DFT results

r2SCAN meta-GGA run on Ga2 In2 Sb5 Y1 (Immm, orthorhombic) finished: near-Fermi-level density of states (DOS, window half-width ≈ 0.2 eV) = 0.620 states/eV per atom
r2SCAN meta-GGA run on AgCuAu3Sn3 (P3m1) finished: near-Fermi-level density of states (DOS, window half-width ≈ 0.2 eV) = 0.365 states/eV per atom